With r2SCAN+rVV10, we obtain for CsTh2As3 [P-6m2] (remark: another defect is cheaper) a formation energy of the most stable exchange antisite pair of 4.23 eV.